Simulation summary

H-doped 180° (010) domain wall (H on the O site) in the polar orthorhombic Pca2_1 phase of Hf0.5Zr0.5O2, with the tetragonal pattern reversed and the polar layers in register, which is locally Pbca, cations ordered in planes that alternate along c, charge +1, defect at (0.25, 0.75, 0.25) of the non-polar parent's cell, 3-fold O site, one defect per 53 Å² of wall
functional: r2SCAN+rVV10
minimum bond length at H in the minimum-energy configuration at the domain wall: 2.10 Å
q_Bader(H) at the most stable domain-wall site: -0.65 e
minimum H bond length in the lower-energy domain: 2.10 Å
H Bader charge in the more stable domain: -0.65 e

rutile TiO2 with 4 interstitial H and 1 Ti vacancy in 16 formula units, most stable ordering identified (C2/m), optimized at zero stress
functional: r2SCAN+rVV10
remark: not checked against measurements
minimum H bond distance d_min: 0.985 Å
H-site ECoN: 1

rutile TiO2 with 4 interstitial H and 1 Ti vacancy in 8 formula units, most stable configuration found, fully relaxed cell, P1 symmetry
functional: r2SCAN+rVV10
remark: not checked against measurements
minimum H bond distance d_min: 0.974 Å
H-site ECoN: 1